Computed values

With r2SCAN+D3(BJ), we obtain for hexagonal tungsten disilicide (space group P6_222) (+2% biaxial strain in (10-10), no Poisson relaxation) an energy relative to the unstrained cell of 19.50 meV/atom and a mean in-plane stress, positive in tension of 11.30 GPa. Calculations on Sr2ZnO2Br2 (space group C2/m) with PBEsol yield a volume of 21 Å³ per atom. Calculations on H3F2 (space group P1) (at 3 GPa) with r2SCAN+D3(BJ) yield a lowest optical phonon at the zone centre (negative if imaginary) of 59.43 cm⁻¹. With r²SCAN, we obtain for Rh1 Sc1 Se1 (space group F-43m) an energy of formation of -1.2 eV per atom.